Crystal	System	Theory	Remark	Result
N on O's site in amorphous InGaZnO4 of low density (5.53 g/cm³)	at an O site originally bonded to Ga at 1.87 Å, In at 2.11 Å, In at 2.24 Å, In at 2.42 Å, Fermi level at the conduction band minimum, against ½N2 and ½O2	DFT-r2SCAN	a learned potential made the glass; not checked against measurements, and a related check on crystals missed; one site in one model; includes a lasting rearrangement of the glass	E^f (q = +1) 4.92 eV
atomic N on NH-precovered Rh(111) (7.9 NH/nm²)	surface cell area 1.01 nm²	RPBE//rev-vdW-DF2	the same calculation in rev-vdW-DF2 missed its lab check on clean surfaces	formation energy relative to NH<sub>3</sub>(g) and H<sub>2</sub>(g) 2.11 eV; weakening of adsorption relative to the clean surface (positive if weaker) 1.34 eV
cyclo-C(CH<sub>2</sub>CH<sub>2</sub>)CHCHCHCH adsorption structure on Ru(10-11)	-	r2SCAN+rVV10//rev-vdW-DF2	the same calculation in rev-vdW-DF2 missed its lab check	formation energy relative to CH<sub>4</sub>(g) and H<sub>2</sub>(g) 5.20 eV
cyclo-CCCH(O)CHCH adsorption structure on Mo(321)	-	RPBE//rev-vdW-DF2	the same calculation in rev-vdW-DF2 missed its lab check	formation energy w.r.t. H<sub>2</sub>O(g) + CH<sub>4</sub>(g) + H<sub>2</sub>(g) 5.90 eV